H:3C-SiC(001) (2×1 reconstruction), reaction Al(CH3)3(g) + H* → Al(CH3)2* + CH4(g) (exchange with a surface group; the two bonds swap partners) at a surface Si atom, 1.52 nm² slab cell by RPBE//r2SCAN+rVV10 (remark: not checked against measurements) => E<sub>a</sub> (relative to the adsorbed state) 1.43 eV, E<sub>TS</sub> relative to separated reactants 1.69 eV, reverse activation barrier measured from the adsorbed final state 1.71 eV, E<sub>a</sub>,overall incl. desorption (largest energy increase from any state to a later one) 1.69 eV
clean p(2×2)-reconstructed Si<sub>0.5</sub>Ge<sub>0.5</sub>(100) surface with asymmetric dimers, surface Si atom (bonded to 3 Si and Ge, and to Ru of the adsorbate; 1.7 Å below the adsorbate-free surface's top heavy atom) beside intact adsorbed Ru(EtCp)2, θ = 0.82 nm⁻² by r2SCAN ΔSCF on r2SCAN+rVV10 geometries (remark: its lab check passed, but had no case like this; one random arrangement of the alloy; partly dissociated, with a bond stretched by over 18%) => Si 2p3/2 binding energy (referenced to the vacuum level of the adsorbate-free surface, calibrated to one measured line) 104.32 eV, binding energy offset of the silicon 2p3/2 photoemission peak from the substrate's own peak 0.11 eV, initial-state part of BE(Si 2p3/2) − BE(substrate Si 2p3/2) 0.07 eV, Si 2p3/2 core-level shift from the substrate line (final-state part only) 0.04 eV
2×1-reconstructed Si(100) with each dimer atom terminated by one H, reaction Si-H* + Cu(hfac)2 → Si-Cu(hfac)* + Hhfac (ligand exchange on a hydrogen-ended surface), 1.18 nm² slab cell by HSE06-D3(BJ)//r2SCAN+rVV10 (remark: not checked against measurements) => adsorption energy before reaction (negative if bound) -0.80 eV, reaction energy with both reactants and products at infinite separation 0.45 eV, E<sub>rxn</sub> at the most stable site found (separated products vs. separated reactants) 0.21 eV, reaction energy excluding product desorption (separated reactants to adsorbed products) -0.14 eV, desorption energy of the gaseous product 0.60 eV
gallium zinc oxide (amorphous, 5 Ga per 1 Zn), Ga atom (bonded to 4 O at 1.80 to 1.90 Å) (the lower in coupling of 2 such), defect-free, melt-quenched sample 3 by r2SCAN with semicore states (remark: such values missed their lab check; a learned potential made the glass) => ⁷¹Ga quadrupole coupling constant (C_Q) -16.5 MHz
splitting of the Si–O linkage of Si(OH)<sub>3</sub>-OSi(NH<sub>2</sub>)<sub>3</sub> (a molecular model of silicon oxynitride) by HF acting with the H<sub>3</sub>O⁺ cation in aqueous media, extra explicit H2O: 3, etchant: 1 mol/L, preassociated, mechanism: associative by ωB97M-V/SMD//B3LYP-D4 (remark: this method missed its lab check) => reactant complex (RC) electronic energy relative to infinitely separated reactants -107.7 kJ mol⁻¹, electronic energy of the Si–F bond-forming first transition state with respect to the separated reactants -86.2 kJ mol⁻¹, electronic energy of the adduct intermediate relative to the separated reactants -119.2 kJ mol⁻¹, electronic energy of TS2 (Si-O bond cleavage and H transfer) relative to the separated reactants -85.9 kJ mol⁻¹, E<sub>el</sub>(product complex) − E<sub>el</sub>(separated reactants) -125.2 kJ mol⁻¹
cubic Y2O3 (Ia-3), Ge on Y's site next to Si on Y's site, charge 0, C1 symmetry, local vibrational mode: the 4th highest of 4, mainly a stretch of O-Si by r2SCAN (remark: its lab check passed, but had no case like this) => ²⁸Si→³⁰Si isotope shift of the harmonic frequency for the defect's Si atom -5.6 cm⁻¹, ¹⁶O → ¹⁸O isotope shift of the harmonic frequency for an O atom 1.69 Å from the defect Si atom -21.4 cm⁻¹
amorphous hydrogenated silicon-rich nitride (SiN:H) with 13 atomic percent hydrogen (simulation cell Si<sub>52</sub>N<sub>56</sub>H<sub>16</sub>), one NH3 molecule, most stable site in a single supercell, center 1.93 Å from the nearest unperturbed host atom, shortest guest–host distance d(N–H) = 1.88 Å, static by r2SCAN+rVV10 (remark: the glass is a bond-switching model; for the intact gas, which may also react with the glass) => 7th highest guest harmonic frequency in the frozen-host approximation 450 cm⁻¹, 8th highest guest harmonic frequency in the frozen-host approximation 400 cm⁻¹, 9th highest guest harmonic frequency in the frozen-host approximation 210 cm⁻¹, 10th highest guest harmonic frequency in the frozen-host approximation 150 cm⁻¹, 11th highest guest harmonic frequency in the frozen-host approximation 120 cm⁻¹, 12th highest guest harmonic frequency in the frozen-host approximation 110 cm⁻¹
gallium zinc oxide (amorphous, 1 Ga per 1 Zn), Ga atom (neighbours O at 1.80, 1.83 and 1.89 Å; H at 1.65 Å; nearest metal Zn at 3.11 Å; 1.65 Å from the defect) at an O vacancy holding one H (charge -1; as H on metal; the missing O was bonded to 2 Ga and 2 Zn; nearest metals Ga at 1.7 Å, Zn at 2.1 Å, Ga at 2.3 Å, Zn at 2.4 Å and Zn at 2.8 Å) by HSE06 on r2SCAN geometries (remark: such values missed their lab check; a learned potential made the glass; it may ionize in a larger cell; metals trap two of the electrons) => ⁷¹Ga quadrupole coupling constant (C_Q) 19.0 MHz, quadrupolar asymmetry parameter η<sub>Q</sub> 0.66